First-principles data

Crystal; Symmetry; Theory; Result
Ba₂Na₃PaSe₆; C2/m; r2SCAN+rVV10; "nearest-neighbour Pa–Se distance 2.78 Å; nearest-neighbour Na–Se distance 2.98 Å; nearest-neighbour Ba–Se distance 3.20 Å"
FeNi₄Pt; Cmmm; DFT-r2SCAN; "d_NN(Ni–Ni) 2.46 Å; nearest-neighbour Fe–Ni distance 2.56 Å; nearest-neighbour Fe–Pt distance 2.56 Å"
Dy3Ir4Ge13; Pm-3n; DFT-r2SCAN; "nearest-neighbour Ir–Ge distance 2.49 Å; d_NN(Ge–Ge) 2.59 Å; nearest-neighbour Dy–Ge distance 3.12 Å"
BaLa₃Te₄; Cmmm; r2SCAN+rVV10; "nearest-neighbour La–Te distance 3.21 Å; nearest-neighbour Ba–Te distance 3.36 Å"